Fe2Pt3Ni3 (P-4m2), neutral Fe vacancy (next to 4 Ni and 8 Pt), 32-atom cell | PBE | density of states within about 0.4 eV of the Fermi level: 0.916 states/eV per atom | spin polarisation near the Fermi level: -39.90 % | net spin moment of the cell: 35.06 μB | largest spin moment on one atom: 3.159 μB
Pt3NiSi4 (Pm), Sb substituting for Si (next to 2 Ni, 4 Pt and 2 Si), 12.5% Sb | PBEsol | density of states within about 0.4 eV of the Fermi level: 0.302 states/eV per atom
ScBS3 (I-4m2), Ge substituting for B, 1 in 5 | PBEsol | density of states within about 0.4 eV of the Fermi level: 0.109 states/eV per atom
TaWSeTe3 (P3m1, #156), vanadium replacing W, on 1 of 4 sublattice sites | LDA (remark: doubtful) | density of states within about 0.4 eV of the Fermi level: 0.546 states/eV per atom
GaIn2Te3 (P-3m1, #164), Si_Ga, on 1 of 4 sublattice sites | WC | density of states within about 0.4 eV of the Fermi level: 0.452 states/eV per atom
CuCdO2 (P3m1, #156) | PBEsol | density of states within about 0.4 eV of the Fermi level: 0.581 states/eV per atom | spin polarisation near the Fermi level: -35.42 % | largest spin moment on one atom: 0.514 μB
Ta2W2MoN5 (P3m1), neutral Ta vacancy (site 1 of 2), 40-atom cell | BLYP | density of states within about 0.4 eV of the Fermi level: 0.417 states/eV per atom
ordered GaSb0.75P0.25 (P-43m, #215) | PBE | density of states within about 0.4 eV of the Fermi level: 0.045 states/eV per atom | energy of mixing from GaP and GaSb in the F-43m structure: 50.29 meV/atom
PtMnSb (F-43m, #216), Zn_Pt, 25% Zn substitution | PBE | density of states within about 0.4 eV of the Fermi level: 0.319 states/eV per atom | spin polarisation near the Fermi level: 14.93 % | net spin moment of the cell: 17.77 μB | largest spin moment on one atom: 3.980 μB
nickel antimony sulfide (P213, #198), Cl_S, on 1 of 8 sublattice sites | optB88-vdW | density of states within about 0.4 eV of the Fermi level: 0.420 states/eV per atom
Cu4KSe3 (P4/mmm, #123), Hf_K, on 1 of 4 sublattice sites | r²SCAN | density of states within about 0.4 eV of the Fermi level: 0.231 states/eV per atom
C15 Fe2Zr, Zr_Fe⁰, 24-atom host supercell | rSCAN | density of states within about 0.4 eV of the Fermi level: 0.655 states/eV per atom | spin polarisation near the Fermi level: -0.80 % | net spin moment of the cell: 24.22 μB | largest spin moment on one atom: 2.195 μB